Calculations on antisite disorder in MoSi2 [I4/mmm] (long-range order parameter 0.50, where 1 is ordered and 0 random, begun with parallel moments) with r²SCAN on PBEsol geometries (remark: the lattice partly rebuilt itself on relaxing; a cell changed shape, which a film might not allow; this functional tends to overestimate metals' moments; relaxed without spin) yield an average local moment magnitude of 0.00 μB and a maximum magnitude of the on-site magnetic moment of 0.00 μB.

Calculations on random substitution of cobalt by aluminum in cubic Al1 Co1 [Pm-3m, no. 221] (11.8 per 100 lattice sites, i.e. 24% of the Co sublattice, ferromagnetic initialization) with LDA on PBEsol geometries yield an average local moment magnitude of 0.03 μB and a maximum magnitude of the on-site magnetic moment of 0.29 μB.

With r²SCAN on PBEsol geometries, we obtain for chemical (antisite) disorder in cubic Al1 Ni3 [Pm-3m, no. 221] (long-range order parameter S = 0.49 (S = 1 fully ordered, S = 0 fully random), ferromagnetic starting moments) (remark: any ferromagnetism of this host is weak, and may not be real; this functional tends to overestimate metals' moments) an average local moment magnitude of 0.22 μB and a maximum magnitude of the on-site magnetic moment of 0.81 μB.

Calculations on random substitution of silicon by cobalt in cubic Co1 Si2 [Fm-3m, no. 225] (2.9 per 100 lattice sites, i.e. 4% of the Si sublattice, ferromagnetic initialization) with r²SCAN on PBEsol geometries (remark: this functional tends to overestimate metals' moments) yield an average local moment magnitude of 0.08 μB and a maximum magnitude of the on-site magnetic moment of 1.72 μB.

With LDA on PBEsol geometries, we obtain for vacancies created by randomly removing Co atoms in orthorhombic Co2 Si1 [Pnma, no. 62] (3.1 per 100 lattice sites, i.e. 5% of the Co sublattice, ferromagnetic initialization) (remark: any ferromagnetism of this host is weak, and may not be real) an average local moment magnitude of 0.05 μB and a maximum magnitude of the on-site magnetic moment of 0.27 μB.